{"compound": "BaErCuS3", "space_group": "Cmcm", "system": "electrons", "method": "HSE06", "Seebeck coefficient at 600 K (doping 1e+18 per cm³) [μV/K]": -511, "Seebeck coefficient at 600 K (doping 1e+19 per cm³) [μV/K]": -315, "Seebeck coefficient at 600 K (doping 1e+20 per cm³) [μV/K]": -138}
{"compound": "Ba3CoSb2O9", "space_group": "P-3m1", "method": "r²SCAN+U and PBEsol+U", "strongest infrared line [cm-1]": 619, "strongest infrared line's intensity [km/mol]": 2607, "total infrared intensity [km/mol]": 11700, "highest polar longitudinal frequency [cm-1]": 711}
{"compound": "rhombohedral NiBi₂YO₆", "space_group": "R3", "method": "HSE06", "electronic permittivity": 6.46, "refractive index": 2.54, "birefringence": 0.101, "reflectance below the gap": 0.189, "electronic polarisability [Å³ per formula unit]": 21.5}
{"compound": "zircon-type scandium vanadate", "space_group": "I4₁/amd", "system": "at T = 300 K", "method": "r²SCAN", "median free path (heat carriers) [nm]": 3.2, "median speed (heat carriers) [km/s]": 3.0, "median lifetime (heat carriers) [ps]": 1.1}